Computed values

Calculations on C2S (space group #11) with r2SCAN+D3(BJ)-ATM yield a ΔE (vs. Pnma phase) of 31.39 meV per atom.
With PET-OMAD-S (machine-learned potential), we obtain for hafnium monosilicide (space group #194) a ΔE (vs. Pnma phase) of 800.6 meV per atom.